[scalar-relativistic ωB97M-V] isolated system of one neutral sodium atom and one neutral platinum atom, lowest electronic state found, head-on collision, by centre-of-mass energy (remark: not checked against measurements; lacks spin-orbit coupling, which matters here): internuclear separation at closest approach for E = 1 eV = 1.856 Å, internuclear separation at closest approach for E = 3 eV = 1.723 Å, internuclear separation at closest approach for E = 10 eV = 1.493 Å, internuclear separation at closest approach for E = 30 eV = 1.262 Å, internuclear separation at closest approach for E = 100 eV = 0.999 Å
[transition-state theory on ωB97M-V//r²SCAN+rVV10] amorphous SiO2 with 4.1 F per nm², reaction Ru(tmm)(CO)3 → Ru(tmm)(CO)2* + CO (Ru(tmm)(CO)3 = tricarbonyl(trimethylenemethane)ruthenium), 1.45 nm² cell, gas at 10 Pa (remark: r2SCAN+rVV10 missed its lab check on sticking probabilities; a lower path may exist; one patch of a glass that a learned potential made; the slab has a lower form): Arrhenius activation energy of the reaction from the adsorbed state at 250 °C = 1.95 eV, log10 of the rate constant from the adsorbed state in s⁻¹ at 250 °C = -5.0, log10 of the reverse rate constant in s⁻¹ at 250 °C = 8.0, base-10 logarithm of the reactive sticking coefficient, 250 °C = -16.3
[r²SCAN with spin–orbit coupling + Boltzmann transport with a constant mean free path] Y3Ni6Ga2 [Im-3m], r2SCAN structure (remark: the same calculation in r2SCAN missed its lab check): Hall carrier concentration n_H at 295 K (from the magnitude of the mean R_H) = 13.6 ×10²² cm⁻³, μ_H(295 K) per nm of mean free path = 0.179 cm² V⁻¹ s⁻¹
[HISS] c-Si, vacancy paired with a vacancy, net spin 1 μB at charge +1 and 0 μB at charge 0 (remark: may be a broken-symmetry spin state; such values missed their lab check): vertical optical emission energy, conduction band to defect, charge +1 before capture = 0.96 eV, Franck-Condon photoionization energy for electron release from charge 0 = 1.27 eV, vertical transition energy for radiative hole capture, initial charge state 0 = 0.15 eV, vertical absorption energy for exciting a valence band electron to the defect at charge +1 = 0.46 eV
[r²SCAN with semicore states] amorphous Ga-Zn-O with Ga:Zn = 5:1, Ga atom (bonded to 5 O at 1.86 to 2.02 Å), defect-free, quenched sample 1 (remark: such values missed their lab check; a learned potential made the glass): ⁷¹Ga quadrupole coupling C_Q (eQV_zz/h) = 16.4 MHz
[rev-vdW-DF2] cyclo[CCCHCHCH] adsorbed on Co/Si-terminated CoSi(100): nearest surface Si distance from adsorbate C = 1.91 Å, nearest surface Co distance from adsorbate C = 1.96 Å, largest C-C bond length inside the adsorbate = 1.52 Å, intra-adsorbate C–H bond length = 1.09 Å
[LC-ωPBE-D3(BJ)/SMD//B3LYP-D4] aqueous-phase H2O2 oxidation of the SiH2(OH)-SiH2SiH3 cluster model of Si at its Si-Si bond, 3 further explicit waters, etchant at 1 mol/L, multistep oxidation (remark: this method missed its lab check; the change with temperature is unreliable): per-bond log10 TST rate (rate in s⁻¹) for 1 M etchant at T = 80 °C = -7.8
[HSE06 hybrid DFT] an O vacancy with added NH near the interface of amorphous Al2O3 on bixbyite In2O3(001), 0.0 Å into the bixbyite In2O3 from interface 1 (remark: one site in one model): net spin magnetic moment in charge state 0 = 0.00 Bohr magnetons